Simulation summary

We ran PBEsol on the (001) surface of IrPt (space group I41/amd) (11.6 Å film) and found that its vacuum work function is 5.75 eV. When the (11-20) surface of AuV4AsN2 (space group #187) (7.5 Å film) is calculated with optPBE-vdW, the vacuum work function is 4.59 eV. We ran GAM on a (100)-oriented film of SrSiAs2O8 (about 12 Å thick (on the ordered crystal's own axes), with Se for the outermost O) and found that its vacuum work function is 6.25 eV. When an isolated sheet of InPtF6 (space group #12) (2 layers) is calculated with rVV10, the vacuum work function is 6.70 eV. When a (010)-oriented film of OsMgO4 (about 13 Å thick ({110} on the underlying tetragonal axes), with Se for the outermost O) is calculated with r²SCAN (remark: doubtful), the vacuum work function is 5.34 eV. When the (11-20) surface of VTi2C (space group #194) (4.4 Å film) is calculated with HSEsol, the vacuum work function is 3.40 eV. We ran HSE06 on the (11-20) surface of Al2Nb3ZrC2 (space group #156) (6.3 Å film) and found that its vacuum work function is 3.25 eV. We ran optPBE-vdW on the (11-20) surface of BiIn (space group #187) (5.1 Å film) and found that its vacuum work function is 3.80 eV. We ran r2SCAN+SOC on the (101) surface of SnIn2Ag2 (space group #127) (9.1 Å film) and found that its vacuum work function is 4.07 eV. When the (11-20) surface of SrPtGa (space group P-6m2) (8.6 Å film) is calculated with HSE06, the vacuum work function is 3.30 eV. When the (10-10) surface of Ni3Sc2Si (space group #194) (12.8 Å film) is calculated with HSE12, the vacuum work function is 3.61 eV. We ran HSE06 on the (10-10) surface of Cu5Au (space group #189) (7.8 Å film) and found that its vacuum work function is 4.28 eV. We ran vdW-DF3-opt2 on the (110) surface of AuPtW (space group #129) (9.8 Å film) and found that its vacuum work function is 5.19 eV. When the (010) surface of SnNb2Hf (space group #11) (5.4 Å film) is calculated with HSE12s, the vacuum work function is 3.86 eV. When the (010) surface of AuYMg2 (space group #63) (15.2 Å film) is calculated with r2SCAN+SOC, the vacuum work function is 2.94 eV. We ran HSE06 on the (001) surface of Mo5V2 (space group #12) (13.6 Å film) and found that its vacuum work function is 3.70 eV. We ran r²SCAN on the (110) surface of Bi2Sn2Au3 (space group #12) (12.1 Å film) and found that its vacuum work function is 4.47 eV. When a (001)-oriented film of Nb2Ta (about 10 Å thick, with V for the outermost Nb) is calculated with HSE12, the vacuum work function is 3.34 eV. When the (110) surface of Pd8Sn (space group I4/mmm) (17.6 Å film) is calculated with vdW-DF-C09, the vacuum work function is 5.03 eV. We ran LDA on the (311) surface of CrRh3 (space group Pm-3m) (6.8 Å film) and found that its vacuum work function is 4.89 eV. When a neutral missing Li atom in a sheet of LiH2N (48-atom cell) is calculated with TM, the vacuum work function is 4.62 eV. We ran r2SCAN+rVV10 on the (100) surface of CaPdAuGa2 (space group P4/nmm) (4.2 Å film) and found that its vacuum work function is 3.71 eV. When the (11-20) surface of SnInTi4C2 (space group #187) (7.8 Å film) is calculated with HSE06, the vacuum work function is 3.49 eV. When the (110) surface of NbTaTi3 (space group #12) (9.6 Å film) is calculated with r²SCAN, the vacuum work function is 3.66 eV. We ran optB86b-vdW on the (11-20) surface of VTiN (space group #156) (8.7 Å film) and found that its vacuum work function is 3.54 eV. We ran vdW-DF-cx on the (11-20) surface of Ga2Ir2LaSr (space group #164) (6.4 Å film) and found that its vacuum work function is 2.95 eV. We ran HSE06 on the (0001) surface of Sc3Rh2 (space group P-3m1) (5.5 Å film) (remark: doubtful) and found that its vacuum work function is 2.83 eV. We ran HSE06 on the (10-10) surface of Y3CBi (space group #194) (11.7 Å film) and found that its vacuum work function is 3.45 eV. We ran PBEsol on the (100) surface of NbScSi (space group #129) (9.6 Å film) and found that its vacuum work function is 3.77 eV. We ran HSE06 on the (110) surface of Co2RuGeSi2 (space group #99) (4.1 Å film) (remark: doubtful) and found that its vacuum work function is 4.65 eV. We ran r²SCAN on the (110) surface of MoW2Nb (space group #216) (9.0 Å film) and found that its vacuum work function is 4.64 eV. We ran optPBE-vdW on the (10-10) surface of InZnNi4Hf2 (space group #164) (10.8 Å film) and found that its vacuum work function is 4.09 eV.